Calculations on TaWN2 [Pmm2] with optB86b-vdW yield a density of states within about 0.4 eV of the Fermi level of 0.395 states/eV per atom. Calculations on the neutral C self-interstitial in Si4GeC3 [P-43m] (32 atoms/cell) with PBE (remark: doubtful) yield a density of states within about 0.4 eV of the Fermi level of 0.193 states/eV per atom.